Computed values

orthorhombic Mn₂FePtNi₄ (space group Pmm2, #25) by DFT-PBEsol => net magnetic moment μ 1.25 μB/atom